compound & symmetry & system & method & remark & result \\
\hline
Ba3Mn2O8 & R-3m & +1.5% uniaxial strain along [0001] & GGA-PBEsol & doubtful & hole mass (harmonic mean over directions) 4.856 m_e \\
CoNi3Ge4 & Pm & -3.6% biaxial strain in the (001) plane & PET-OMat-S (machine-learned potential) & - & energy relative to the unstrained cell 23.38 meV/atom; mean in-plane stress, positive in tension -7.720 GPa \\
GaNaSeTe & P6_3mc, hexagonal & - & PBE+D3 & - & density of states within about 0.2 eV of the Fermi level 0.961 states/eV per atom \\
In2NSb & Cm, monoclinic & uniaxial strain ∥ [100]: -3.6% & DFT-LDA & doubtful: the average over energy may be far from the value at the Fermi level itself, and can even change the other way & density of states within about 0.2 eV of the Fermi level 0.186 states/eV per atom \\
Cl2I2MnPb & - & two-dimensional (2D) nanosheet, both in-plane lattice constants changed by +1.2% & HSE03 & - & net magnetic moment 0.83 μB per atom \\
O6SW & P4mm, tetragonal & - & GGA-PBE & doubtful & mean electron effective mass 0.55 electron masses \\
Cl3Cr & - & two-dimensional (2D) nanosheet & PBEsol+U & - & net magnetic moment 0.75 μB per atom \\
CuAu-ordered AlAs2Ga & P-4m2, tetragonal & - & GFN1-xTB (tight binding) & - & volume 22.8 Å³ per atom \\
Ga2Al2N2AsP & P2 & +1.5% biaxial strain in the (001) plane & MACE-MPA-0 (machine-learned potential) & doubtful: it relaxed to a cell whose proportions differ from the given one's by over 8% & volume 16.0 Å³ per atom \\
GeSiC2 & P3m1 & - & GGA-PBE & - & hole mass (harmonic mean over directions) 0.525 m_e \\
Sr2ZrRuO6 & I4/m & -1.6% biaxial strain in the (100) plane & GGA-PBE & - & calculated band gap 0.00 eV \\
Hf3N8Si3 & R3, rhombohedral & under +1.12% shear between [0001] and [1-100] & GGA-PBEsol & - & mean electron effective mass 1.00 electron masses \\
GaInN2 & R3m, rhombohedral & - & GGA-PBE & - & lowest optical phonon at the zone centre (negative if imaginary) 102.8 cm⁻¹ \\
HfZr & P-6m2, hexagonal & biaxially strained by +1% in the (0001) plane & SevenNet-l3i5 (machine-learned potential) & without LO-TO splitting & highest zone-center phonon frequency 111 cm⁻¹ \\
Al2C4Mo3Ti3 & P3m1, trigonal & - & GGA-PBE & - & density of states within about 0.4 eV of the Fermi level 0.509 states/eV per atom \\
Fe3SSe2 & P6_3/mmc, hexagonal & - & WC & - & density of states within about 0.4 eV of the Fermi level 1.106 states/eV per atom; spin polarisation near the Fermi level -43.97 %; largest spin moment on one atom 2.585 μB \\